Compound  Symmetry  Method  Result
YThN2  I41/amd  r2SCAN+rVV10  density 9.07 g/cm³; energy above competing phases 25 meV/atom; cohesive energy 6.94 eV/atom; states at Fermi level 0.27 per eV per atom
Ti5Pt3  P63/mcm  DFT (PBEsol)  density 10.72 g/cm³; energy above competing phases 49 meV/atom; states at Fermi level 0.98 per eV per atom